Simulation summary

1. dorallcharite (TlFe3(SO4)2(OH)6): r²SCAN+U magnetic moment 0.19 Bohr magnetons per atom
2. BeSiSb2 (I-42d): r²SCAN+rVV10 ω_max 508 1/cm, mean vibrational frequency 259 1/cm, Debye temperature ΘD based on the mean phonon frequency ⟨ω⟩ 497 K, maximum phonon gap width Δω_max 159 1/cm, E_ZPE 48.2 meV per atom, constant-volume specific heat (Cv, 298 K) 0.302 J g⁻¹ K⁻¹